Calculated properties

Task: estimate the PET-OMAD-S (machine-learned potential) result for rock-salt SnP in Fm-3m.
Answer: isotropic aggregate V_P 4.781 km s⁻¹, polycrystalline transverse sound velocity 2.701 km s⁻¹ and Debye temperature derived from elastic moduli 324.6 K